Calculated properties

Compound & Symmetry & Theory & Result \\
\hline
triclinic Li$_2$MnO$_2$ & P1 & r2SCAN+rVV10 & D$_{calc}$ 3.31 g/cm³; cohesive energy of the solid 4.42 eV per atom \\
orthorhombic B$_4$Os$_2$Pa$_2$Ru$_3$ & Fmmm & r2SCAN & D$_{calc}$ 13.10 g/cm³; cohesive energy of the solid 7.12 eV per atom; electronic DOS g(E$_F$) 0.50 per eV per atom \\
L12 FePd$_3$ & - & PBE & D$_{calc}$ 10.58 g/cm³; E$_{compound}$ − E$_{competing}$ phases -36 meV atom⁻¹; cohesive energy of the solid 4.11 eV per atom; electronic DOS g(E$_F$) 0.66 per eV per atom \\
tetragonal Li$_{13}$Pd$_3$ & P4/mmm & r2SCAN & D$_{calc}$ 2.66 g/cm³; E$_{compound}$ − E$_{competing}$ phases 11 meV atom⁻¹; cohesive energy of the solid 2.25 eV per atom; electronic DOS g(E$_F$) 0.28 per eV per atom \\